{"compound": "BeNiF6", "space_group": "R-3", "method": "hybrid DFT (HSE06)", "theoretical Eg [eV]": 3.75}
{"compound": "Cs₂LiInBi₂", "space_group": "Ibam, orthorhombic", "method": "hybrid DFT (HSE06)", "theoretical Eg (direct) [eV]": 0.89}
{"compound": "Ba₃Zr₂S₇", "space_group": "I4/mmm, tetragonal", "method": "r2SCAN+rVV10", "electron band mass [m0]": 0.30}
{"compound": "SrZn₂Al₂", "space_group": "I4/mmm, tetragonal", "method": "DFT (r2SCAN)", "r2SCAN resistivity of a square wire of width 8 nm at 300 K [uOhm cm]": 23.6}
{"compound": "Rb2KO(NO2)", "space_group": "I4cm", "method": "r2SCAN+rVV10", "K quadrupolar asymmetry parameter ηQ": 0.00, "nuclear quadrupole coupling constant of potassium-39 [MHz]": 13.38}
{"compound": "MgHgIn", "space_group": "Imm2", "method": "DFT (r2SCAN)", "volume per atom [Å^3/atom]": 22.9}
{"compound": "BaHS(BH4)", "space_group": "Cm", "method": "DFT (r2SCAN)", "calculated density [g/cc]": 2.61, "energy above the lowest-energy combination of other phases [meV per atom]": 35, "E_coh [eV/atom]": 3.50}
{"compound": "BaPbSi₂O₆", "space_group": "Fm3̄m, cubic", "method": "HSE06, of the electrons alone, at long wavelengths", "birefringence": 0.000, "refraction index": 2.170}
{"compound": "YPtP", "space_group": "P6̄m2, hexagonal", "method": "DFT (r2SCAN)", "theoretical Eg [eV]": 0.00}
{"compound": "Cd₄BeS₅", "space_group": "I4̄, tetragonal", "method": "DFT (r2SCAN)", "electron band mass [m0]": 0.20}
{"compound": "La₄N₂Se₃", "space_group": "C2/c, monoclinic", "method": "r2SCAN+rVV10", "E_form [eV/atom]": -2.16}
{"compound": "MoTcAlSi2", "space_group": "I4mm", "method": "DFT (r2SCAN)", "calculated density [g/cc]": 6.73, "energy above the lowest-energy combination of other phases [meV per atom]": 161, "E_coh [eV/atom]": 5.38, "density of states at the Fermi level [per eV per atom]": 0.72}
{"compound": "Hg₃BeF₄", "space_group": "I4̄, tetragonal", "method": "hybrid DFT (HSE06)", "theoretical Eg (direct) [eV]": 3.18}
{"compound": "RbBiCl₂F₂", "space_group": "Cmcm, orthorhombic", "method": "r2SCAN, of the electrons alone, at long wavelengths", "birefringence": 0.338, "refraction index": 1.800}
{"compound": "RbZn₂(BO₃)Br₂", "space_group": "R32, rhombohedral", "method": "DFT (r2SCAN)", "E_form [eV/atom]": -1.92}
{"compound": "Ruddlesden-Popper Ba2PbO4", "space_group": "I4/mmm", "method": "hybrid DFT (HSE06)", "theoretical Eg (direct) [eV]": 3.11}